Simulation summary

We ran r²SCAN+D3(BJ) on AlGaPBi in Cc and found that its calculated min. direct gap is 1.010 eV.